DFT results

| formula | space group | case | functional | DOS within ~0.4 eV of EF [states/eV per atom] |
|---|---|---|---|---|
| YSc2N3 | P-3m1, #164 | Ge substituting for N (next to 3 Sc and 3 Y), sublattice concentration 1/12 | TPSS | 0.179 |